With DFT-r2SCAN, we obtain for a-ZrO2/a-Al2O3 interface with a nearby oxygen vacancy (site in the amorphous Al2O3 film, 3.1 Å off interface 2, CN = 3 (Al)) (remark: one site in one model; a metastable level in HSE06; the same calculation in HSE06 missed its lab check) a +1/0 CTL referenced to the VBM of amorphous ZrO2 of 3.11 eV. Calculations on interstitial H near the interface of amorphous ZrO2 on amorphous SiO2 (0.8 Å into the amorphous SiO2 from interface 1, bonded to 1 O at charge +1, bonded to 1 Zr at charge -1) with TASK (remark: one site in one model; a metastable level in HSE06; includes a wider rearrangement of the stack; the H stays a proton, with its electrons on the stack's own atoms; not converged with the cell's size; the same calculation in HSE06 missed its lab check) yield a 0/-1 CTL referenced to the VBM of amorphous ZrO2 of 1.90 eV.